Simulation summary

Crystal & Space group & System & Functional & Remark & Result \\
\hline
bare NiSi(010), in the setting Pnma, whose b is the shortest axis & - & recoil ejection of Ni from the surface, out-of-plane outward kick to Ni, surface bonds 3 Ni-Ni and 4 Ni-Si, 0.03 Å below the highest atom, 1.13 nm² cell, T 0 K & DFT-r2SCAN & - & mean length of its Ni-Ni bonds to the surface before the kick 2.72 angstrom; mean d_Ni-Si to the surface prior to the kick 2.25 angstrom; q$_{Bader}$ of the kicked Ni (before the kick) -0.57 e; average net atomic charge (Bader) per Ni atom bonded to it before the recoil is applied -0.35 e; average net atomic charge (Bader) per Si atom bonded to it before the recoil is applied 0.49 e \\
gaseous Sn(OtBu) & - & name: (tert-butoxo)tin & binary-encounter-Bethe (BEB) theory on Hartree-Fock orbitals with an ωB97M-V threshold & this method missed its lab check & maximum total electron ionization cross section σ$_{max}$ 16.3 Å² \\
HfSiO$_4$ & I4$_1$/amd, #141 & Y–N defect pair (YHf–NO), ground-state configuration in each charge state & DFT-r2SCAN & the pair may not be bound; the supercell may bias an open shell's anisotropy; not checked against measurements & lowest principal elastic dipole moment at charge -1 and E$_F$ = E$_v$ (positive sign: defect expands the lattice) 14.9 eV; elastic dipole P$_{mid}$ (intermediate eigenvalue, positive for outward expansion of the crystal), charge -1, E$_F$ = VBM 16.8 eV; highest elastic dipole principal value for the defect with charge -1, Fermi level at the top of the valence band (expansion positive) 19.9 eV \\
HF-modified H-Si(110) (originally one H on each top Si, 1.6 HF/nm² added) & - & recoil ejection of F from the surface, kick along the outward normal to the F atom, which has 1 F-Si bond to the surface and is outermost, 1.25 nm² cell at 0 K, one trajectory after a recoil of 5.33 eV, the departing fragment being the kicked atoms with any ligands that hung on them, less any that have broken away & r²SCAN molecular dynamics & may be off, as the trajectory didn't conserve energy well & maximum backward pull on the departing fragment 4.34 eV/Å; rise of the leaving fragment at the point of greatest force pulling it back 1.54 angstrom \\
Nb$_4$N$_3$ & I4/mmm, #139 & vacancy-mediated Fe diffusion, Nb sublattice, paired with V_Nb, rich limits at the elemental references or the onset of spontaneous vacancy formation, other compounds not considered & DFT-r2SCAN & this method missed its lab check; diffusion in real samples may be far faster & activation energy of diffusion with equilibrium vacancies, Nb-rich 4.97 eV; activation energy of diffusion with equilibrium vacancies, N-rich 3.34 eV \\
Ta2N & P-31m & interstitial B, B takes a site of N and pushes that atom out, under 1 bar each of B2H6 and H2, if no compound forms & r²SCAN+rVV10 on rescaled r²SCAN geometries & not checked against measurements; the lowest interstitial has a host atom off its site, which may take a high barrier to reach; in the undisturbed crystal it would dissolve less, bind to vacancies more strongly and perhaps move faster; beyond the dilute limit, so only a formal value & log10 of the boron solubility (atoms per host atom) at 100 °C 5.6; log10 of the boron solubility (atoms per host atom) at 400 °C 5.4; log10 of the boron solubility (atoms per host atom) at 800 °C 5.5 \\
Ir(acac)(CO)$_2$* → Ir(CH$_3$C(O)CC(CH$_3$)O)(CO)$_2$* + H* on Ir(211) with an B precoverage of 2.2 per nm² & - & 1.82 nm² cell, acac: acetylacetonate & RPBE//rev-vdW-DF2 & - & E$_a$ from the adsorbed reactant 1.58 eV; transition-state energy relative to the gas-phase reactant -0.25 eV \\
amorphous indium zinc oxide with an atomic In:Zn ratio of 1:1 & - & O atom (bonded to 2 In and 2 Zn; 3.44 Å from the defect) at an O vacancy with one H 4.1 Å away (charge -1; as H on metal; the missing O was bonded to 2 In and 2 Zn; the metals nearest to the vacant site are Zn at 1.6 Å, In at 1.8 Å, In at 2.5 Å, In at 3.1 Å and Zn at 3.3 Å) & LAK on r²SCAN geometries & such values missed their lab check; a learned potential made the glass; metals trap two of the electrons, and in HSE06 such forms are almost never as stable as charge +1; the sign means little, as η is near 1 & electric quadrupole coupling constant C_Q of the O-17 nucleus -2.62 MHz \\
equilibrium between [Mg(H$_2$O)$_6$]²⁺ + C$_{10}$H$_{12}$N$_2$O$_8$⁴⁻ and [Mg(C$_{10}$H$_{12}$N$_2$O$_8$)(H$_2$O)]²⁻ + 5 H$_2$O in water & - & ligand, in any protonation state: ethylenediaminetetraacetate & PBE0-D3(BJ)/SMD//B3LYP-D4 with 12 explicit outer waters & the same calculation in ωB97M-V/SMD missed its lab check; the method's mean absolute error on like measurements is 3.3 log units & log K for binding at 25 °C 27.1 \\
a-InGaZnO (In:Ga:Zn = 1:4:1) & - & Ga atom (with a share of the trapped electrons; neighbours O at 1.88, 1.92 and 2.06 Å; nearest metal Ga at 2.47 Å; 1.7 Å from the defect) at an O vacancy holding one H (charge -1; as H on metal; the missing O was bonded to 2 Ga and 1 Zn; nearest metals Ga at 1.3 Å, Ga at 1.7 Å, Zn at 2.1 Å, Ga at 3.0 Å and Ga at 3.5 Å) & LAK on r²SCAN geometries & such values missed their lab check; a learned potential made the glass; metals trap two of the electrons, and in HSE06 such forms are almost never as stable as charge +1 & ⁷¹Ga quadrupolar coupling constant C_Q -32.5 MHz; quadrupolar asymmetry 0.65 \\
RuAl & Pm-3m & antisite disorder, long-range order parameter 0.00, where 1 is ordered and 0 random, begun with parallel moments & DFT-PBEsol & a cell changed shape, which a film might not allow; it may no longer have this structure; relaxed without spin & RMS atomic displacement from lattice sites 0.41 angstrom; largest principal lattice strain in any cell vs. the perfect crystal at the same volume (±2 points) 10.6 % \\
amorphous gallium zinc oxide with an atomic Ga:Zn ratio of 1:5 & - & H atom (neighbours Ga at 1.64 Å (which has 3 O), Ga at 1.73 Å (3 O); nearest O at 2.31 and 2.55 Å) at an O vacancy holding one H (charge 0; as H on metal; the missing O was bonded to 2 Ga and 1 Zn; nearest metals Ga at 1.9 Å, Ga at 2.1 Å, Zn at 2.5 Å, Zn at 2.8 Å and Zn at 2.8 Å) & DFT-r2SCAN & a learned potential made the glass; it may ionize in a larger cell; this form is never the stable one in HSE06 & atomic s spin population ρ$_s$ in the PAW sphere 0.002 electrons \\
amorphous SiO2 with 4.1 OH per nm² & - & band of the bend of OH bonded to Hf and Si (one mode per cell) at the reacting site after the step O-H* + O-Hf(OMe)3* → (O)2Hf(OMe)2* + MeOH (earlier: Hf(OMe)4 monomer binds at O-H and loses OMe as MeOH), 1.5 nm² cell & rev-vdW-DF2 & such values missed their lab check in r2SCAN+rVV10; one small patch, and a learned potential made the glass; the product may have lower forms & harmonic vibrational wavenumber ν̃ 1049 1/cm \\
decomposition CHCHCHCC* → CHCHCH* + C2* on CuAl(001) in its η2 phase (Al/Cu-terminated, axes b < c < a) & - & - & rev-vdW-DF2 & this method missed its lab check; the surface itself rearranges & E$_a$ from the adsorbed reactant 0.98 eV \\
short-circuited Pd(001)/PbZr$_{0.5}$Ti$_{0.5}$O$_3$(001)/Pd(001) capacitor with a tetragonal P4mm film & - & 17 cation monolayers, terminated by (Zr,Ti)O$_2$ planes, ordered alloy, strained fcc Pd fitted to the film, sharp single-domain model & r²SCAN+rVV10 & the same calculation in HSE06 missed its lab check; sensitive to spin & Schottky barrier for electrons Φ$_{Bn}$ (P away from the contact) 1.73 eV; electron barrier height for polarization directed toward the interface 0.55 eV; p-type Schottky barrier with polarisation pointing away from the interface 1.09 eV; p-type SBH (polarization into the interface) 2.27 eV \\
As dangling bond (back-bonded to two Ga and one Al) near the Al$_2$O$_3$/As-terminated GaAs(001) interface & - & 1.0 Å into the GaAs from interface 2, the lower As-terminated (001) face of GaAs against Al2O3, total charge 0, reaction: As-H + H′2 → As-H′ + HH′ & DFT-r2SCAN & one path at one site in one model; not checked against measurements & initial-state energy relative to the isolated neutral passivated site and gas-phase H$_2$ 0.32 eV; transition-state energy relative to the isolated neutral passivated site and gas-phase H$_2$ 1.86 eV; E$_{final}$ − [E(isolated neutral passivated site) + E(H$_2$, gas)] 0.14 eV \\
SiH$_3$CH$_3$* scission to SiH$_2$CH$_3$* + H* over Ni-terminated δ-phase Ni$_2$Si (100) (lattice axes b < a < c) carrying 5.7 preadsorbed CO per nm² & - & slab area 1.05 × 10⁻¹⁴ cm² per cell & r²SCAN+rVV10//rev-vdW-DF2 & not checked against measurements; the layer rearranges into a higher form than its reference, and a lower one may exist & ΔE$_{rxn}$ (species adsorbed separately) -0.03 eV \\
Y$_2$Si$_2$O$_7$ in the amorphous state & - & reaction Y-O + NH3 → Y-NH2 + H-O of one molecule with one Y-O bond, one representative scissile bond (2.37 Å), attacked Y centre bound to 7 O, leaving-group O bound to 1 Si and 2 Y at 87° and 129° to the scissile bond & transition-state theory on r²SCAN+rVV10 & not checked against measurements; a learned potential made the glass; other bonds change too; may be several orders of magnitude too high; the search is unsure in glasses with a metal; rough, as the saddle's unstable mode wasn't resolved; the attacked bond doesn't fully break; no tunnelling or back reaction & log₁₀ k (k in s⁻¹, from the reactant complex, 25 °C) 1.1; log10 per-bond rate (s⁻¹, equilibrated with 1 bar of gas, 25 °C) -38.3 \\
HfO$_2$ (polar orthorhombic Pca2₁) doped with Be on 3.12% of the cation sublattice and charge-balanced by vacancies on 1.56% of O sites & - & (111) epitaxial film, biaxial strain of -2%, alloy modelled by one Hf$_{31}$BeO$_{63}$ SQS, spatially uniform switching where the spacer layers turn polar and the polar layers turn into spacers & DFT (LDA) & not checked against measurements & polarisation switching barrier 48.7 meV per formula unit; total energy change on polarization reversal with the dopant configuration frozen -5.3 meV per formula unit; P$_{sp}$ (half the switching charge along c) 54.1 μC/cm² \\
MgO & - & Ga–F defect pair (GaMg–FO), charge +1, spin 1/2, about C4v symmetry, nucleus: F with 5 Mg at 1.95 to 2.21 Å, part of the defect, 2.55 Å from the atom with the most spin & PBEsol on HSE06 geometries & this charge is never the stable one; in a test radical the isotropic part was over 25% off the all-electron value & a$_{iso}$(¹⁹F) 935 MHz; ¹⁹F dipolar hyperfine coupling T (A∥ = A$_{iso}$ + 2T) 66.3 MHz \\
Ge & - & substitutional Au dopant (AuGe), at the measured lattice, charge -2, spin 1/2, about Cs symmetry, nucleus: Ge with 4 Ge at 2.45 to 2.46 Å, 4.05 Å from the atom with the most spin, mean of 2 alike & DFT-HSE06 & sensitive to the k-mesh & Voronoi atomic spin population ρ 0.031 electrons; s contribution to the site's PAW-sphere spin magnetisation 0.003 electrons; N$_p$↑ − N$_p$↓ in the atom's PAW sphere 0.017 electrons; d-projected spin magnetization within the atom's PAW sphere 0.001 electrons \\
GaSb & - & antisite Ga on the Sb sublattice (GaSb), ground-state configuration in each charge state & DFT-HSE06 & not checked against measurements & trap level E$_t$ − E$_v$ (-2/-1) 0.20 eV; pressure coefficient of ε(-1/-2) − E$_V$ 4 meV/GPa; d[E$_C$ − ε(-1/-2)]/dP 149 meV/GPa \\
diffusion of the interstitial H along the coincidence interface of tetragonal MoSi2(110) with Si-terminated 3C-SiC(111) & - & 4:9 heterointerface supercell, azimuthal angle 0.1°, misfit strain of -2% and -2.3% accommodated in SiC & DFT-PBEsol & the same calculation in r2SCAN missed its lab check; an idealized interface & migration activation energy E$_a$,m parallel to [-111] 1.10 eV; in-plane migration barrier perpendicular to [-111] 1.10 eV; excess migration barrier over bulk for the easiest direction 0.68 eV; migration barrier in the easiest direction minus the bulk's, plus the segregation energy -0.49 eV \\
WC & P-6m2, #187 & vacancy-mediated Cd diffusion, occupying the W lattice site, associated with a missing W atom & DFT-r2SCAN & not checked against measurements; activation energies built on it missed their lab check & migration energy in the (001) plane 4.30 eV; upper bound on the 3D migration barrier 4.42 eV; maximum saddle-point energy of the dopant-moving jumps, with the lowest dopant–vacancy pair as zero 2.04 eV \\
β-Si3N4 & P63/m & Rh on Si's site, charge 0, spin 1/2, about Cs symmetry, nucleus: N with 2 Si at 1.73 Å and 1 Rh at 2.00 Å, 2.0 Å from the atom with the most spin & r²SCAN on HSE06 geometries & in a test radical the isotropic part was over 25% off the all-electron value & isotropic hyperfine parameter A$_{iso}$ of ¹⁴N 2.83 MHz; dipolar hyperfine coupling T of ¹⁴N (A∥ = A$_{iso}$ + 2T) 3.78 MHz \\
ZnSe & - & vacancy–In defect pair (VSe–InZn), charge +1, atom: In with 3 Se at 2.83 to 2.84 Å and 3 Zn at 3.55 to 3.62 Å, part of the defect & DFT-r2SCAN & - & ground-state Bader charge of In 0.54 e \\
3C-SiC & F-43m, #216 & Ag substituting for Si (AgSi), 3C polytype, charge -1, spin 1, about C3v symmetry, nucleus: C with 3 Si at 1.81 Å and 1 Ag at 2.12 Å, 3.52 Å from the atom with the most spin & DD-PBE0 on HSE06 geometries & - & A$_{iso}$(¹³C) -2.61 MHz; dipolar ¹³C hyperfine coupling constant T (A∥ = a$_{iso}$ + 2T) -0.90 MHz; Voronoi atomic spin population ρ 0.028 electrons \\
amorphous InGaZnO$_4$ surface with 6.9 OH groups per nm² & - & loss peak (mostly the antisymmetric C-H stretch of CH3 bonded to C) in the infrared difference spectrum (after less before, reacting groups only, field normal to the surface, 20 cm-1 line width) of the step O-H* + O-SiH2(NHtBu)* → (O)2SiH2* + tBuNH2 (earlier: SiH2(NHtBu)2 binds at O-H and loses NHtBu as tBuNH2), computational cell 1.2 nm² in area & r²SCAN+rVV10 & not checked against measurements; one small patch, and a learned potential made the glass; the product may have lower forms & IR intensity loss per cell (equivalent single line of the same peak height) 27 km/mol \\
alpha-Al2O3 & R-3c & Co on Al's site, net spin 2 μB at charge 0 and 3 μB at charge -1, in a metastable form at charge 0 & HISS & a lower electronic state was found; such values missed their lab check & vertical emission energy for radiative electron capture at charge state 0 4.97 eV; vertical electron photoionization energy of the defect in charge state -1 7.99 eV; vertical luminescence energy for valence-band hole capture, initial defect charge -1 1.46 eV; vertical excitation energy from the VBM to the defect level, initial charge state 0 4.47 eV \\
(001) SnF$_4$ & - & reaction Sn* + 4 F* + 2 HCOOH(g) → Sn vacancy + SnF2(HCOO)2(g) + 2 HF(g) at a top Sn atom (originally bonded to 6 F), periodic surface cell, 1.65 nm² in area & ωB97M-V//r²SCAN+rVV10 & r2SCAN+rVV10 missed its lab check on which materials etch & overall reaction energy per removed atom 3.81 eV \\
TiB$_2$ & P6/mmm, #191 & Sc substituting for Ti (ScTi) & DFT-r2SCAN & not checked against measurements; may not be converged with the cell's size & Sc impurity formation energy, referenced to bulk Sc and bulk Ti 0.58 eV \\
extra hydrogen atom in an interstitial position near the boundary between HfO$_2$/SiO$_2$ and the (001) face of Si$_{0.75}$Ge$_{0.25}$ strained to match silicon & - & 0.0 Å into the Si0.75Ge0.25 from interface 1, the upper (001) face of Si0.75Ge0.25 against SiO2, bonded to 1 Ge + 1 Si at charge +1, bonded to 1 Si at charge -1 & TASK & one site in one model; the same calculation in HSE06 missed its lab check & thermodynamic charge-state transition energy (+1/0) from the valence band top of Si$_{0.75}$Ge$_{0.25}$ 0.34 eV; thermodynamic charge-state transition energy (0/-1) from the valence band top of Si$_{0.75}$Ge$_{0.25}$ 0.41 eV \\